Calculations on a rhenium dopant on an indium site (Re_In) (site 1 of 2) in epsilon-indium monoselenide (with 25% rhenium) with r²SCAN+D3(BJ) yield a calculated occupied-unoccupied gap of 0.000 eV.